Simulation summary

According to PET-OMat-S+D3(BJ) (machine-learned potential), Pt substituting for Bi in rhombohedral BiAlO3 (R3c) (1 in 8) has a substitution energy E_sub of 4.5 eV.
According to HSE06, Sc on the Ba site (Sc_Ba) (10-fold site) in tetragonal Ba3O5Si (I4/mcm) (1 in 12) has a computed maximum gap around the Fermi energy of 3.668 eV, a computed energy separation between the highest filled and lowest empty states of 1.288 eV, a total magnetization of the cell of 1 Bohr magnetons and a max. atomic spin moment ms of 0.069 Bohr magnetons.